Relaxed structures from a DFT study of interstitial C near the interface of amorphous Al2O3 on amorphous InGaZn4O7

They can include metastable forms and reference structures, such as a clean host or a free molecule. Learned potentials proposed many of the starting structures, and made any amorphous part.

A periodic cell (Al52CGa11In11O155Zn44, charge +2), relaxed in r2SCAN:
274
Lattice="11 0 0 0 11 0 0 0 25.5228" pbc="T T T"
O 2.19 0.351 0.007
Al 3.638 1.374 0.077
Zn 3.587 4.408 0.085
Zn 0.561 1.347 0.235
O 5.534 3.905 0.19
O 8.574 7.784 0.192
Al 10.696 4.598 0.367
Zn 2.26 6.988 0.384
Zn 5.096 8.676 0.392
Ga 6.652 0.523 0.531
Zn 10.525 7.929 0.47
O 6.994 9.748 0.601
In 7.574 5.833 0.682
O 3.213 8.864 0.796
Zn 8.631 2.322 1.445
O 6.02 7.218 1.429
O 2.997 5.619 1.457
O 3.963 1.891 1.732
O 10.427 1.564 1.855
O 6.887 1.379 2.142
O 7.76 3.994 2.078
O 0.878 7.616 2.077
In 7.746 8.465 2.142
O 10.852 4.487 2.157
In 5.708 3.197 2.295
Zn 4.482 6.524 2.381
Zn 1.356 5.713 2.585
O 8.707 6.611 2.578
Zn 2.363 8.903 2.64
Zn 10.714 10.904 2.825
O 9.538 9.365 2.99
Ga 3.054 0.952 3.066
O 1.674 10.686 3.05
Zn 0.341 2.79 3.175
O 4.883 4.879 3.333
Zn 10.48 7.669 3.501
In 8.941 4.822 3.647
O 3.801 7.903 3.616
O 6.959 9.567 3.699
Zn 6.344 0.589 3.838
O 2.16 2.433 3.821
O 4.426 10.962 3.79
O 5.446 2.481 4.422
O 1.938 5.458 4.45
Zn 5.232 8.979 4.44
Ga 8.669 9.998 4.649
O 10.193 3.368 4.716
In 3.427 3.857 4.656
O 10.295 0.156 4.822
Zn 5.74 5.772 4.838
O 0.953 8.368 4.792
O 9.945 6.32 5.055
Zn 2.623 7.277 5.06
Zn 1.068 10.329 5.197
O 7.558 5.007 5.282
O 7.676 0.429 5.373
Zn 4.363 0.625 5.64
O 6.369 7.392 5.586
In 0.362 4.837 5.755
Zn 9.433 1.603 5.89
Ga 8.137 6.846 5.939
O 8.927 8.641 5.89
O 2.504 0.319 6.119
O 4.652 4.664 6.093
In 6.45 3.255 6.18
O 4.976 9.761 6.22
In 10.808 7.965 6.545
O 1.829 3.625 6.666
O 3.294 7.674 6.817
Zn 1.535 1.697 6.925
Zn 6.63 10.746 6.883
O 5.454 1.443 7.069
O 8.209 2.493 7.146
Zn 5.391 8.112 7.238
O 0.882 9.525 7.333
Zn 2.977 9.622 7.257
O 10.73 1.544 7.55
O 0.533 6.182 7.455
O 8.663 6.779 7.774
Zn 4.645 5.099 7.968
Zn 2.342 6.788 8.19
O 6.191 3.983 8.251
O 6.747 9.516 8.363
Zn 0.088 10.854 8.443
Zn 4.224 1.184 8.544
Zn 9.681 2.874 8.541
Ga 1.927 3.839 8.526
O 5.571 6.718 8.561
Zn 6.955 2.265 8.725
Zn 7.25 5.567 8.834
O 2.574 2.14 8.877
Zn 10.159 5.71 8.925
O 3.862 10.286 8.895
O 3.083 5.121 9.131
In 8.302 8.403 9.174
O 0.343 4.023 9.415
O 8.721 4.423 9.406
O 9.543 10.079 9.507
O 2.192 7.731 9.806
O 5.688 1.322 9.92
Zn 5.637 10.127 9.964
O 8.546 1.973 10.083
O 1.178 10.962 10.095
O 10.248 7.094 10.335
Zn 5.517 7.156 10.443
O 7.491 7.021 10.494
Ga 8.523 0.243 10.612
In 2.827 9.54 10.6
In 2.151 1.66 10.921
Ga 0.943 7.209 10.998
Ga 8.309 3.621 11.11
Zn 3.477 5.035 11.132
Zn 10.853 9.977 11.089
O 7.215 10.132 11.143
O 4.727 8.77 11.209
Ga 5.396 2.384 11.382
Zn 0.293 4.293 11.401
O 3.69 3.118 11.544
O 6.552 3.801 11.603
O 3.314 0.182 11.812
Zn 8.852 6.696 11.834
O 9.512 4.792 11.932
O 1.625 5.708 11.935
O 4.877 6.05 11.968
O 0.988 8.764 11.989
O 9.604 0.029 12.143
O 0.603 2.488 12.054
Ga 10.187 1.595 12.927
Zn 7.671 9.682 12.914
O 5.601 1.325 12.976
O 8.563 2.482 12.964
Zn 4.765 7.808 12.952
Zn 6.1 5.174 13.258
O 9.033 8.273 13.261
Al 4.02 0.454 13.363
Zn 10.942 8.637 13.644
Al 1.991 6.073 13.715
O 7.868 5.91 13.768
O 3.005 7.543 13.768
Zn 9.211 4.543 13.885
Ga 7.155 1.851 14.029
Zn 4.259 3.223 13.986
O 6.386 8.388 14.094
O 3.132 1.67 14.179
Zn 1.448 2.665 14.167
O 2.759 4.531 14.215
O 0.468 6.871 14.296
O 0.099 1.187 14.393
O 4.17 9.957 14.362
O 10.86 3.967 14.476
Al 7.94 7.508 14.514
O 6.34 3.428 14.56
O 7.146 10.809 14.581
O 1.221 9.669 14.784
Al 2.784 8.876 14.893
Al 5.732 9.77 15.241
C 5.205 5.898 15.262
Al 0.295 10.954 15.562
O 8.274 1.781 15.729
O 4.053 6.107 15.816
O 9.669 10.236 15.87
Al 8.159 0.091 16.029
Al 0.305 6.796 16.035
O 4.423 3.316 16.076
Al 2.939 4.409 16.144
O 6.146 5.723 16.135
O 8.562 7.827 16.113
O 1.706 3.113 16.214
Al 0.237 4.245 16.157
O 1.546 5.608 16.276
Al 6.211 3.872 16.353
O 5.324 0.262 16.502
O 10.082 5.667 16.55
O 2.974 8.324 16.566
O 6.046 8.888 16.75
O 7.882 4.081 16.906
Al 4.616 1.793 17.03
Al 9.596 8.889 17.021
O 0.68 0.527 17.111
O 0.245 8.232 17.059
Al 8.779 2.599 17.185
O 10.424 3.185 17.29
Al 1.466 1.982 17.538
Al 8.745 5.433 17.624
Al 3.48 6.597 17.552
O 7.71 10.912 17.725
O 3.15 1.463 17.894
O 5.918 2.738 17.892
O 3.26 4.81 17.929
Al 1.804 8.696 17.874
Al 6.401 7.659 17.999
Al 6.017 10.34 17.977
O 7.701 6.569 18.452
O 4.976 6.758 18.527
O 2.315 7.235 18.674
O 9.493 9.456 18.696
O 9.084 1.895 18.796
O 2.202 10.056 18.867
O 1.251 2.967 19.004
Al 9.014 0.169 19.222
Al 10.402 3.205 19.179
O 9.263 4.645 19.178
O 6.07 8.977 19.197
O 5.094 0.294 19.273
Al 3.298 0.387 19.278
Al 2.571 4.232 19.482
Al 5.703 3.165 19.597
O 6.443 4.746 20.003
O 3.947 3.129 20.078
O 1.137 5.301 20.08
Al 5.178 5.977 20.124
Al 9.974 8.553 20.109
Al 8.149 5.622 20.194
O 0.698 8.428 20.195
O 10.693 0.278 20.299
Al 1.989 6.987 20.389
O 9.17 7.092 20.437
Al 1.18 10.161 20.481
O 7.819 10.961 20.543
O 3.562 5.601 20.644
Al 5.049 8.68 20.633
O 2.451 0.438 20.821
Al 6.144 0.421 20.86
O 5.963 2.157 21.034
O 10.586 3.049 20.979
O 3.312 8.365 21.004
O 5.87 7.189 21.215
Al 0.624 4.389 21.48
O 5.309 10.066 21.642
Al 10.791 1.444 21.718
O 9.501 9.236 21.672
Al 4.318 2.679 21.82
O 8.401 5.555 22.033
O 2.225 3.793 22.084
O 1.836 6.651 22.17
Al 9.007 7.323 22.207
Al 8.429 10.565 22.235
O 0.95 10.108 22.393
Al 2.386 0.359 22.613
O 9.275 1.184 22.568
Al 3.299 5.354 22.552
O 4.019 1.191 22.736
O 4.753 4.124 22.801
Al 2.98 8.104 22.785
O 6.85 0.4 22.96
O 1.111 1.647 22.97
O 10.802 4.838 22.993
Al 5.978 7.244 23.134
O 7.634 7.943 23.051
O 4.217 6.859 23.176
O 10.439 7.521 23.261
O 7.564 3.41 23.413
Al 8.973 4.6 23.369
Al 10.61 9.342 23.407
Al 5.088 10.623 23.389
O 3.27 9.893 23.501
Al 7.925 1.701 23.586
Al 0.816 6.385 23.689
Al 1.684 3.285 23.816
O 8.952 9.993 23.91
Al 6.05 4.236 24.025
O 2.301 5.12 24.129
O 5.755 8.918 24.093
O 6.539 5.899 24.235
O 1.939 7.901 24.244
Al 7.71 8.918 24.581
O 3.075 2.758 24.766
Al 2.122 9.603 25.039
O 5.066 0.455 25.087
O 0.429 3.181 25.14
O 9.085 4.746 25.148
O 0.295 9.57 25.111
O 8.026 1.495 25.303
O 0.341 6.171 25.443

A periodic cell (Al52CGa11In11O155Zn44, charge +1, net moment 1 μB), relaxed in r2SCAN:
274
Lattice="11 0 0 0 11 0 0 0 25.5228" pbc="T T T"
Al 3.603 1.365 0.052
Zn 3.559 4.406 0.058
Zn 0.528 1.338 0.176
O 5.502 3.89 0.163
O 8.551 7.756 0.16
Al 10.649 4.585 0.349
Zn 2.213 6.971 0.384
Zn 5.08 8.639 0.387
Ga 6.633 0.494 0.518
Zn 10.496 7.912 0.463
O 6.988 9.724 0.577
In 7.543 5.804 0.67
O 3.2 8.852 0.783
Zn 8.619 2.275 1.431
O 2.98 5.609 1.435
O 5.995 7.194 1.421
O 3.961 1.834 1.716
O 10.421 1.522 1.813
O 7.75 3.955 2.037
O 6.877 1.34 2.127
O 10.843 4.443 2.137
O 0.893 7.577 2.079
In 7.747 8.427 2.107
In 5.702 3.164 2.259
Zn 4.461 6.497 2.38
O 8.678 6.56 2.538
Zn 1.357 5.656 2.584
Zn 2.393 8.853 2.626
Zn 10.723 10.848 2.738
O 9.564 9.303 2.932
O 1.699 10.64 3.018
Ga 3.088 0.911 3.072
Zn 0.355 2.725 3.146
O 4.842 4.825 3.285
Zn 10.503 7.63 3.498
In 8.969 4.764 3.591
O 3.82 7.886 3.635
O 6.988 9.568 3.638
O 2.161 2.356 3.837
Zn 6.338 0.599 3.858
O 4.426 10.921 3.862
O 5.484 2.472 4.374
O 1.948 5.406 4.445
Zn 5.312 8.934 4.418
Ga 8.689 9.969 4.588
O 10.335 0.1 4.747
O 10.202 3.296 4.683
In 3.438 3.789 4.68
Zn 5.78 5.673 4.741
O 0.958 8.35 4.824
O 9.967 6.29 5.002
Zn 2.607 7.225 5.043
Zn 1.12 10.302 5.05
O 7.594 4.953 5.232
O 7.721 0.406 5.32
O 6.384 7.32 5.447
Zn 4.359 0.408 5.748
In 0.376 4.752 5.746
Zn 9.457 1.555 5.79
Ga 8.161 6.808 5.827
O 8.919 8.628 5.853
In 6.476 3.211 6.128
O 4.693 4.649 6.072
O 2.486 0.101 6.197
O 5.25 9.683 6.268
O 1.898 3.507 6.624
In 10.794 7.917 6.55
O 3.266 7.635 6.815
Zn 1.574 1.592 6.905
Zn 6.775 10.78 6.936
Zn 5.254 7.926 7.041
O 5.447 1.406 7.055
O 8.211 2.394 7.067
O 0.587 6.114 7.417
Zn 2.83 9.502 7.438
O 10.767 1.383 7.501
O 0.866 9.281 7.62
O 8.699 6.771 7.668
Zn 4.718 5.059 7.961
O 6.269 3.956 8.204
Zn 2.329 6.731 8.231
Zn 9.729 2.764 8.368
Ga 2.039 3.73 8.485
O 5.661 6.743 8.47
Zn 0.121 10.773 8.532
Zn 4.26 1.044 8.551
Zn 6.932 2.176 8.653
Zn 7.35 5.539 8.698
O 7.164 10.126 8.727
O 2.636 2.03 8.889
Zn 10.345 5.606 8.91
O 3.942 10.145 8.94
In 8.325 8.39 8.98
O 3.155 5.044 9.1
O 8.855 4.367 9.166
O 0.478 3.915 9.405
O 9.658 9.89 9.63
O 5.683 1.298 9.934
O 8.6 1.843 9.916
O 2.379 7.569 9.921
Zn 5.648 10.153 10.204
O 1.251 10.909 10.18
O 10.431 6.954 10.341
Ga 8.388 0.073 10.383
O 7.574 6.995 10.351
Zn 5.571 7.2 10.352
In 2.866 9.473 10.67
Ga 8.468 3.501 10.806
In 2.234 1.605 10.963
Zn 3.442 5.002 11.129
Ga 1.077 7.13 11.106
Zn 10.873 9.97 11.205
O 6.728 3.703 11.319
O 4.744 8.66 11.31
Ga 5.46 2.357 11.384
Zn 0.497 4.221 11.366
O 7.143 10.303 11.439
O 3.761 3.1 11.586
Zn 9.003 6.572 11.602
O 9.64 4.573 11.707
O 3.52 0.166 11.8
O 4.983 5.933 11.792
O 9.586 0.129 12.048
O 1.091 8.75 11.993
O 0.688 2.432 12.123
O 1.691 5.649 12.092
Zn 6.526 5.151 12.65
Ga 10.175 1.611 12.927
Zn 4.577 7.498 12.947
O 5.627 1.502 13.13
O 8.585 2.566 13.144
Zn 8.087 10.041 13.062
Al 4.092 0.464 13.413
O 8.244 6.061 13.366
O 9.275 8.567 13.451
Zn 9.345 4.471 13.645
Zn 0.187 8.636 13.728
O 2.881 7.545 13.849
Zn 4.229 3.213 13.869
Al 1.94 6.024 14.051
O 3.088 1.63 14.165
Ga 7.083 2.217 14.173
Zn 1.465 2.686 14.185
O 6.201 3.937 14.193
O 2.812 4.466 14.268
O 6.754 8.402 14.272
O 0.311 6.813 14.38
C 5.99 7.332 14.402
O 4.335 9.974 14.404
O 0.003 1.251 14.47
O 10.93 4.043 14.48
Al 8.402 7.462 14.52
O 7.247 10.831 14.711
O 1.371 9.767 14.816
Al 2.922 8.921 14.952
O 6.583 6.478 15.141
Al 5.818 9.983 15.415
Al 0.364 0.003 15.591
Al 5.906 4.737 15.827
O 7.787 2.002 15.914
O 9.703 10.345 15.991
Al 8.218 0.309 16.124
O 4.633 3.248 16.054
O 4.468 5.71 16.116
O 1.983 6.011 16.073
Al 0.394 6.765 16.15
Al 10.955 3.942 16.204
Al 3.084 4.423 16.163
O 8.99 7.552 16.196
O 1.621 3.249 16.297
O 5.363 0.298 16.635
O 3.215 8.434 16.607
O 7.505 4.542 16.723
O 10.386 5.519 16.839
O 6.223 8.957 16.804
O 0.876 0.574 17.095
O 0.406 8.308 17.062
Al 9.742 8.926 17.052
Al 4.885 1.923 17.167
O 9.902 3.025 17.204
Al 3.493 6.513 17.42
Al 8.032 2.887 17.512
Al 8.709 5.662 17.477
Al 1.644 2.01 17.562
O 7.745 10.987 17.797
Al 1.984 8.733 17.864
O 3.319 1.599 17.96
O 3.159 4.728 17.98
Al 6.33 7.738 18.081
Al 6.075 10.405 18.089
O 6.229 2.625 18.174
O 4.965 6.744 18.523
O 7.687 6.715 18.473
O 2.38 7.225 18.634
O 9.494 9.469 18.708
O 1.099 2.977 18.934
O 2.296 10.103 18.885
O 8.821 1.972 19.006
O 9.04 4.618 19.013
Al 10.213 3.153 19.083
O 5.977 9.025 19.249
Al 8.953 0.214 19.257
Al 3.36 0.458 19.323
O 5.14 0.354 19.376
Al 2.506 4.217 19.513
Al 5.73 3.179 19.763
O 3.929 3.121 20.137
O 6.407 4.794 20.07
O 1.095 5.326 20.064
Al 8.106 5.657 20.135
Al 5.123 6.002 20.119
Al 9.996 8.55 20.097
O 0.721 8.459 20.158
O 10.675 0.306 20.28
Al 1.983 6.992 20.347
O 9.246 7.051 20.419
Al 1.19 10.192 20.453
O 7.774 10.899 20.582
O 3.52 5.606 20.658
Al 4.977 8.709 20.674
O 2.434 0.487 20.834
O 10.496 3.094 20.926
Al 6.139 0.441 20.978
O 3.261 8.374 21.013
O 5.925 2.176 21.203
O 5.813 7.218 21.219
Al 0.548 4.408 21.44
Al 10.729 1.495 21.674
O 9.504 9.217 21.662
O 5.234 10.084 21.685
Al 4.241 2.671 21.885
O 8.359 5.569 21.998
O 2.158 3.795 22.054
O 1.791 6.661 22.154
Al 8.992 7.319 22.181
Al 8.421 10.536 22.243
O 0.938 10.093 22.384
O 9.233 1.181 22.547
Al 3.246 5.366 22.541
Al 2.326 0.357 22.629
O 3.942 1.191 22.81
O 4.679 4.131 22.834
Al 2.924 8.095 22.783
O 1.041 1.656 22.946
O 6.822 0.374 22.966
O 10.755 4.843 22.971
O 7.607 7.954 23.012
Al 5.943 7.245 23.117
O 4.173 6.86 23.179
Al 8.925 4.612 23.338
O 10.405 7.512 23.265
O 7.527 3.414 23.394
Al 10.6 9.327 23.399
Al 5.03 10.59 23.422
O 3.231 9.866 23.511
Al 7.884 1.703 23.562
Al 0.776 6.374 23.677
Al 1.621 3.293 23.794
O 8.945 9.978 23.905
Al 6.016 4.24 24.008
O 2.244 5.113 24.107
O 5.729 8.896 24.091
O 6.513 5.9 24.211
O 1.893 7.884 24.248
Al 7.693 8.9 24.56
O 2.996 2.76 24.783
Al 2.097 9.584 25.038
O 5.036 0.429 25.095
O 0.362 3.172 25.104
O 9.048 4.747 25.117
O 0.27 9.557 25.115
O 7.991 1.484 25.277
O 0.302 6.156 25.437
O 2.157 0.341 25.485

A periodic cell (Al52CGa11In11O155Zn44), relaxed in r2SCAN:
274
Lattice="11 0 0 0 11 0 0 0 25.5228" pbc="T T T"
Al 3.632 1.35 0.041
Zn 3.581 4.399 0.048
Zn 0.556 1.325 0.186
O 5.529 3.897 0.167
O 8.563 7.743 0.17
Al 10.688 4.572 0.35
Zn 2.248 6.969 0.379
Zn 10.515 7.895 0.438
Zn 5.091 8.632 0.383
Ga 6.651 0.495 0.527
O 7.014 9.727 0.582
In 7.561 5.807 0.665
O 3.212 8.845 0.788
Zn 8.611 2.308 1.422
O 2.985 5.597 1.436
O 6.002 7.193 1.431
O 3.954 1.859 1.701
O 10.413 1.546 1.803
O 6.875 1.363 2.129
O 7.741 3.981 2.051
O 10.841 4.459 2.137
O 0.866 7.592 2.079
In 7.738 8.44 2.121
In 5.689 3.184 2.27
Zn 4.453 6.511 2.382
Zn 1.343 5.682 2.568
O 8.68 6.583 2.556
Zn 2.349 8.888 2.609
Zn 10.68 10.881 2.752
O 9.53 9.339 2.946
Ga 3.036 0.94 3.039
O 1.649 10.667 3.01
Zn 0.305 2.756 3.156
O 4.83 4.852 3.305
Zn 10.458 7.649 3.498
In 8.905 4.799 3.637
O 3.775 7.906 3.606
O 6.947 9.611 3.626
O 2.132 2.407 3.784
O 4.384 10.973 3.819
Zn 6.296 0.64 3.869
O 5.482 2.507 4.375
O 1.921 5.45 4.436
Zn 5.253 8.972 4.378
Ga 8.629 10.016 4.596
O 10.15 3.338 4.686
In 3.392 3.818 4.66
O 10.258 0.162 4.757
Zn 5.717 5.709 4.8
O 0.888 8.361 4.825
O 9.913 6.302 5.021
Zn 2.568 7.284 5.036
Zn 1.01 10.31 5.092
O 7.536 4.994 5.282
O 7.66 0.439 5.369
O 6.324 7.367 5.469
Zn 4.267 0.476 5.712
In 0.329 4.807 5.715
O 8.867 8.641 5.806
Zn 9.391 1.575 5.895
Ga 8.085 6.85 5.893
O 2.399 0.178 6.135
O 4.617 4.647 6.084
In 6.414 3.227 6.189
O 5.116 9.749 6.168
O 1.778 3.515 6.57
In 10.711 7.935 6.563
O 3.203 7.732 6.796
Zn 1.463 1.584 6.948
Zn 6.644 10.792 6.934
O 5.361 1.45 7.028
Zn 5.241 8.087 7.084
O 8.166 2.474 7.154
O 0.521 6.136 7.403
Zn 2.712 9.586 7.42
O 0.708 9.443 7.508
O 10.663 1.471 7.566
O 8.697 6.865 7.717
Zn 4.642 5.101 7.968
O 6.203 4.035 8.237
Zn 2.267 6.791 8.176
Ga 1.878 3.766 8.418
O 5.58 6.772 8.416
Zn 4.189 1.177 8.548
Zn 9.665 2.876 8.524
O 6.785 9.711 8.517
Zn 10.989 10.838 8.614
O 2.492 2.076 8.839
Zn 6.97 2.343 8.793
Zn 7.254 5.624 8.871
Zn 10.187 5.72 8.918
O 3.786 10.298 8.871
O 3.006 5.077 8.99
In 8.363 8.503 9.098
O 0.337 3.98 9.374
O 8.74 4.476 9.365
O 9.496 10.129 9.717
O 2.344 7.695 9.822
O 5.636 1.412 9.925
O 8.557 2.04 10.069
Zn 5.5 7.603 10.113
Zn 5.744 10.366 10.119
O 1.116 10.932 10.221
O 10.384 7.123 10.252
O 7.46 7.132 10.396
In 2.81 9.6 10.638
Ga 8.579 0.385 10.84
In 2.077 1.646 10.939
Zn 3.128 4.872 10.981
Ga 1.049 7.239 11.021
Ga 8.394 3.652 11.12
O 4.686 6.011 11.233
O 4.774 8.961 11.191
Zn 0.322 4.37 11.339
Ga 5.377 2.477 11.402
O 3.636 3.1 11.441
O 6.592 3.867 11.42
Zn 10.764 9.925 11.389
O 7.162 10.487 11.468
Zn 8.899 6.953 11.745
O 3.384 0.274 11.845
O 9.554 4.92 11.858
O 1.657 5.729 12.004
O 1.207 8.779 12.011
O 0.704 2.657 12.144
O 9.807 0.39 12.201
C 5.239 6.287 12.328
O 9.444 8.639 12.66
O 8.455 2.574 12.924
Zn 4.915 8.123 13.015
O 5.571 1.613 13.126
Ga 10.197 1.957 13.142
Zn 6.598 5.1 13.053
Zn 7.867 9.687 13.07
Al 4.075 0.52 13.41
O 8.102 6.235 13.673
Zn 0.087 8.575 13.677
Zn 9.761 5.288 13.8
O 3.065 7.534 13.852
Al 2.072 6.072 14.046
Zn 1.593 2.71 14.132
Ga 7.151 2.169 14.171
Zn 4.373 3.196 14.173
O 2.791 4.419 14.223
O 0.286 6.673 14.229
O 6.567 8.5 14.168
O 3.181 1.629 14.348
O 4.322 9.952 14.31
O 0.231 1.245 14.428
O 10.598 3.733 14.412
O 6.304 3.881 14.504
O 7.255 10.89 14.615
O 1.311 9.627 14.827
Al 2.921 8.893 14.943
Al 7.676 7.345 15.003
Al 5.892 9.862 15.288
Al 0.429 10.992 15.556
O 7.934 1.934 15.872
O 9.164 7.787 15.891
O 4.394 5.668 16.024
O 1.875 6.018 15.99
O 9.765 10.399 15.964
Al 8.226 0.229 16.061
Al 10.813 3.78 16.136
Al 5.962 4.776 16.116
Al 0.227 6.735 16.059
O 4.578 3.234 16.219
Al 3.002 4.426 16.169
O 6.825 6.42 16.211
O 1.54 3.253 16.281
O 5.37 0.179 16.584
O 10.184 5.424 16.627
O 3.261 8.422 16.595
O 6.488 8.962 16.718
Al 9.808 8.965 17.008
O 0.938 0.527 17.075
O 7.447 4.212 17.074
O 0.415 8.212 17.083
Al 4.865 1.788 17.165
O 9.918 2.904 17.306
Al 3.557 6.483 17.417
Al 1.65 1.991 17.553
Al 8.014 2.581 17.586
Al 8.65 5.386 17.599
O 7.791 0.028 17.783
Al 6.468 7.473 17.787
Al 2.001 8.668 17.836
O 3.313 1.524 17.978
O 3.092 4.738 17.954
Al 6.136 10.264 18.018
O 6.207 2.352 18.235
O 5.08 6.545 18.432
O 7.837 6.628 18.573
O 2.481 7.212 18.64
O 9.534 9.441 18.696
O 2.266 10.039 18.867
O 1.144 2.93 18.962
O 8.828 1.924 19.143
Al 10.252 3.089 19.144
O 5.984 8.821 19.079
O 9.231 4.601 19.154
Al 8.986 0.157 19.279
Al 3.37 0.345 19.292
O 5.136 0.154 19.355
Al 2.539 4.183 19.506
Al 5.78 3.107 19.752
O 3.979 3.108 20.122
O 6.491 4.704 20.078
O 1.16 5.302 20.076
Al 5.22 5.936 20.084
Al 10.039 8.51 20.093
Al 8.205 5.641 20.181
O 0.764 8.41 20.175
O 10.711 0.261 20.287
Al 2.053 6.965 20.342
Al 1.218 10.143 20.446
O 9.361 7.007 20.496
O 3.598 5.583 20.646
Al 5.059 8.647 20.582
O 7.788 10.803 20.58
O 2.479 0.422 20.822
Al 6.143 0.352 20.906
O 10.566 3.037 20.977
O 3.331 8.341 20.995
O 5.942 2.079 21.18
O 5.878 7.163 21.196
Al 0.595 4.381 21.439
Al 10.771 1.435 21.697
O 9.559 9.199 21.672
O 5.317 9.985 21.675
Al 4.283 2.632 21.865
O 8.384 5.561 22.049
O 2.208 3.767 22.053
O 1.851 6.639 22.151
Al 9.047 7.303 22.217
Al 8.431 10.483 22.252
O 0.977 10.071 22.389
O 9.256 1.131 22.545
Al 3.306 5.339 22.519
Al 2.373 0.321 22.613
O 3.988 1.149 22.792
O 4.733 4.09 22.821
Al 2.99 8.07 22.764
O 6.854 0.322 22.998
O 1.092 1.618 22.958
O 10.803 4.825 22.975
O 7.645 7.96 23.006
Al 5.991 7.224 23.09
O 4.229 6.831 23.172
O 10.452 7.497 23.302
O 7.567 3.382 23.398
Al 8.973 4.58 23.35
Al 10.635 9.314 23.395
Al 5.085 10.558 23.403
O 3.28 9.842 23.503
Al 7.911 1.664 23.56
Al 0.835 6.356 23.672
Al 1.666 3.269 23.784
O 8.982 9.952 23.921
Al 6.057 4.222 24.003
O 2.295 5.095 24.098
O 5.766 8.865 24.105
O 6.553 5.885 24.21
O 1.949 7.867 24.237
Al 7.712 8.892 24.567
O 3.047 2.744 24.759
Al 2.131 9.57 25.02
O 5.059 0.406 25.096
O 0.411 3.161 25.108
O 9.081 4.724 25.131
O 0.309 9.54 25.11
O 8.014 1.476 25.283
O 0.35 6.139 25.435
O 2.186 0.326 25.49
